Computed values

According to r2SCAN+D3(BJ), the Si_As defect (site 2 of 2) in alpha-As2Se3 (site fraction 1/16) has a lattice parameter a of 4.254 angstrom, a b lattice parameter of 10.09 angstrom, a lattice parameter c of 12.78 angstrom, a mean distance between the dopant and its 3 nearest neighbours of 2.289 angstrom and a per-atom volume change ΔV/V0 of -0.235 %.
At the DFT-r2SCAN level, the Ga_Al defect (site 1 of 5) in InAl5P4Sb2 (space group P3m1) (site fraction 1/15) shows a lattice parameter a of 4.060 angstrom, a lattice parameter c of 20.19 angstrom, a mean distance between the dopant and its 4 nearest neighbours of 2.435 angstrom and a per-atom volume change ΔV/V0 of -0.014 %.
At the DFT-r2SCAN level, the Ga_Si defect (site 1 of 2) in keatite (SiO2) (site fraction 1/12) shows a lattice parameter a of 7.537 angstrom, a lattice parameter c of 8.848 angstrom, a mean distance between the dopant and its 4 nearest neighbours of 1.807 angstrom and a per-atom volume change ΔV/V0 of 0.445 %.
According to DFT-HSE06, the S_O defect (site 2 of 3) in double perovskite LiLa2MoO6 (site fraction 1/24) has a lattice parameter a of 5.634 angstrom, a b lattice parameter of 5.989 angstrom, a lattice parameter c of 9.696 angstrom, a mean distance between the dopant and its 2 nearest neighbours of 2.383 angstrom and a per-atom volume change ΔV/V0 of 5.220 %.
At the DFT-HSE06 level, Cs4KCuO2S (space group P4/mmm) shows a lattice parameter a of 5.905 angstrom, a lattice parameter c of 8.775 angstrom, a density ρ of 3.790 g/cm3, a mean nearest-neighbour distance of 2.620 angstrom and a mean nearest-neighbour (NN) distance of sulfur for a coordination number of 12 of 3.847 angstrom.
At the DFT-r2SCAN level, La2Co3PtAs4 (space group P-4m2) shows a lattice parameter a of 4.263 angstrom and a lattice parameter c of 9.575 angstrom.
According to DFT-r2SCAN, the Ge_Ga defect in SC16 GaAs (dopant: Ge, 12.5%) has a lattice parameter a of 6.987 angstrom, a mean distance between the dopant and its 4 nearest neighbours of 2.553 angstrom and a per-atom volume change ΔV/V0 of 0.952 %.
At the DFT-r2SCAN level, the Sb_Hg defect in HgRhF6 (space group R-3) (site fraction 1/4) shows a lattice parameter a of 5.145 angstrom, a lattice parameter c of 14.73 angstrom, a mean distance between the dopant and its 6 nearest neighbours of 2.193 angstrom and a per-atom volume change ΔV/V0 of 0.598 %.
At the DFT-r2SCAN level, LaAlB2O6 (space group R-3) shows a lattice parameter a of 4.804 angstrom and a lattice parameter c of 15.83 angstrom.
According to DFT-r2SCAN, the Hg_In defect (site 1 of 7) in Ti5In11 (space group P4mm) (site fraction 1/22) has a lattice parameter a of 4.254 angstrom, a lattice parameter c of 18.07 angstrom, a mean distance between the dopant and its 12 nearest neighbours of 3.092 angstrom and a per-atom volume change ΔV/V0 of -0.126 %.
At the DFT-r2SCAN level, Sc2TiZn6 (space group P6/mmm) shows a lattice parameter a of 7.421 angstrom, a lattice parameter c of 3.086 angstrom, a density ρ of 5.981 g/cm3, a mean nearest-neighbour distance of 2.604 angstrom and a shortest nearest-neighbor distance of 2.448 angstrom.
At the DFT-r2SCAN level, La8Ir3RhAu3 (space group R-3m) shows a lattice parameter a of 8.457 angstrom and a lattice parameter c of 21.50 angstrom.
At the DFT-HSE06 level, rutile-type ZrO2 shows a lattice parameter a of 4.857 angstrom, a lattice parameter c of 3.249 angstrom, a density ρ of 5.340 g/cm3, a mean nearest-neighbour distance of 2.100 angstrom and a mean nearest-neighbour (NN) distance of zirconium for a coordination number of 6 of 2.101 angstrom. In experiments on ZrO2 (phase not stated), the density is 6.1 g/cm³ (ceramic, approximate value).
According to DFT-HSE06, scheelite-type RbO4I has a lattice parameter a of 6.008 angstrom, a lattice parameter c of 13.13 angstrom, a density ρ of 3.873 g/cm3, a mean nearest-neighbour distance of 1.961 angstrom and a shortest nearest-neighbor distance of 1.760 angstrom. Measurements on it find a = 5.87, c = 12.94 Å (scheelite type) and a density of 3.918 g/cm³ (289 K).
At the DFT-r2SCAN level, the Sr_K defect (14-fold site) in K5PdO2I (space group P4/mmm) (site fraction 1/20) shows a lattice parameter a of 5.320 angstrom, a lattice parameter c of 9.153 angstrom, a mean distance between the dopant and its 2 nearest neighbours of 2.331 angstrom and a per-atom volume change ΔV/V0 of -0.170 %.
According to r2SCAN+D3(BJ), W3Mo2S5Se5 (space group Cm) has a lattice parameter a of 12.89 angstrom, a b lattice parameter of 3.235 angstrom and a lattice parameter c of 14.56 angstrom.
According to DFT-r2SCAN, Ti9VSi6 (space group P312) has a lattice parameter a of 7.413 angstrom and a lattice parameter c of 5.059 angstrom.
At the DFT-r2SCAN level, In substituting for Sr (10-fold site) in Sr3V2O8 (space group R-3m) (1 in 6) shows a lattice parameter a of 5.615 angstrom, a lattice parameter c of 19.85 angstrom, a mean distance between the dopant and its 10 nearest neighbours of 2.705 angstrom and a per-atom volume change ΔV/V0 of -1.124 %.
At the DFT-r2SCAN level, the Ba_Sr defect in Sr2ScBiO6 (space group R-3) (site fraction 1/8) shows a lattice parameter a of 5.847 angstrom, a lattice parameter c of 14.15 angstrom, a mean distance between the dopant and its 3 nearest neighbours of 2.642 angstrom and a per-atom volume change ΔV/V0 of 0.884 %.
At the DFT-r2SCAN level, Mn substituting for Ta in Ta2AlC MAX phase (space group P63/mmc) (1 in 16) shows a lattice parameter a of 3.071 angstrom, a lattice parameter c of 13.90 angstrom, a mean distance between the dopant and its 3 nearest neighbours of 2.143 angstrom and a per-atom volume change ΔV/V0 of -0.587 %.
According to DFT-r2SCAN, the W_Pt defect in fluorite-type PtAl2 (site fraction 1/8) has a lattice parameter a of 5.930 angstrom, a mean distance between the dopant and its 8 nearest neighbours of 2.596 angstrom and a per-atom volume change ΔV/V0 of 1.337 %.
At the DFT-r2SCAN level, Te substituting for Se (site 3 of 4) in Cd2ZnSSe2 (space group Pm) (1 in 8) shows a lattice parameter a of 7.273 angstrom, a b lattice parameter of 4.153 angstrom, a lattice parameter c of 10.26 angstrom, a mean distance between the dopant and its 4 nearest neighbours of 2.729 angstrom and a per-atom volume change ΔV/V0 of 1.752 %.
According to DFT-PBEsol, the Mn_Co defect in C15 TiCo2 (space group Fd-3m) (site fraction 1/16) has a lattice parameter a of 6.558 angstrom, a mean distance between the dopant and its 6 nearest neighbours of 2.292 angstrom and a per-atom volume change ΔV/V0 of 0.244 %.
According to DFT-HSE06, NaO2Br (space group P21/c) has a lattice parameter a of 4.397 angstrom, a b lattice parameter of 11.30 angstrom, a lattice parameter c of 6.508 angstrom, a density ρ of 3.119 g/cm3, a mean nearest-neighbour distance of 1.884 angstrom and a cell angle beta (conventional cell) of 117.3 °.
According to DFT-r2SCAN, layered perovskite K2SrTa2O7 has a lattice parameter a of 3.984 angstrom and a lattice parameter c of 21.80 angstrom. In experiments on K2SrTa2O7 (I4/mmm), a = 3.977, c = 21.706 Å (Ruddlesden-Popper type).
According to DFT-r2SCAN, Al substituting for Si (site 3 of 6) in GeSi3C (space group R3m) (1 in 18) has a lattice parameter a of 3.576 angstrom, a lattice parameter c of 45.43 angstrom, a mean distance between the dopant and its 4 nearest neighbours of 2.352 angstrom and a per-atom volume change ΔV/V0 of 0.558 %.
At the DFT-r2SCAN level, Cd2Hg3S3Se2 (space group Imm2) shows a lattice parameter a of 4.257 angstrom, a b lattice parameter of 4.261 angstrom and a lattice parameter c of 29.91 angstrom.
At the DFT-r2SCAN level, the N_C defect (next to 4 Si) in Ge7Si7C2 (space group P1) (site fraction 1/4) shows a lattice parameter a of 3.811 angstrom, a b lattice parameter of 6.404 angstrom, a lattice parameter c of 12.21 angstrom, a mean distance between the dopant and its 4 nearest neighbours of 2.113 angstrom and a per-atom volume change ΔV/V0 of -0.300 %.
At the DFT-PBEsol level, FeCo8 (space group I4/mmm) shows a lattice parameter a of 7.385 angstrom, a lattice parameter c of 3.474 angstrom, a density ρ of 9.245 g/cm3, a mean nearest-neighbour distance of 2.430 angstrom and a shortest nearest-neighbor distance of 2.423 angstrom.
At the DFT-r2SCAN level, PtI3 (space group C2/c) shows a lattice parameter a of 6.978 angstrom, a b lattice parameter of 12.23 angstrom and a lattice parameter c of 13.45 angstrom.
At the DFT-r2SCAN level, the Na_Nb defect in NbS (space group P3m1) (site fraction 1/18) shows a lattice parameter a of 3.312 angstrom, a lattice parameter c of 3.322 angstrom, a mean distance between the dopant and its 6 nearest neighbours of 2.576 angstrom and a per-atom volume change ΔV/V0 of 0.983 %.
According to DFT-r2SCAN, Cr3WMo2C6 (space group P3m1) has a lattice parameter a of 2.828 angstrom and a lattice parameter c of 16.22 angstrom.